Simulation summary

Compound, Symmetry, System, Theory, Remark, H − H(R-3c) [meV per atom]
LiNbO3, #12, P = 12 GPa, GGA-PBE, doubtful: it includes the strain energy of another functional's geometry, 81.46
Sc2O3, R3m, at 4 GPa, DFT-LDA, doubtful: it includes the strain energy of another functional's geometry, 126.0
LiNbS3, #161, P = 16 GPa, optB86b-vdW, doubtful: it includes the strain energy of another functional's geometry, -119.0